At the PET-OMat-S (machine-learned potential) level, trigonal C4Mo2TaW (P3m1, #156) shows a frequency of the lowest Γ-point optical mode (negative values denote imaginary frequencies) of 109.6 cm⁻¹. According to r2SCAN, orthorhombic CSi4Sn (Imm2, #44) (at a pressure of 4 GPa) has a frequency of the lowest Γ-point optical mode (negative values denote imaginary frequencies) of 74.16 cm⁻¹. According to GFN1-xTB (tight binding), trigonal Bi4GeTe7 (P-3m1, #164) ([1-100]–[0001] shear strain: +3%) has a frequency of the lowest Γ-point optical mode (negative values denote imaginary frequencies) of -155.4 cm⁻¹. According to r2SCAN, trigonal CHf6NO (P312, #149) (-3% uniaxial strain parallel to [1-100]) has a frequency of the lowest Γ-point optical mode (negative values denote imaginary frequencies) of 91.28 cm⁻¹.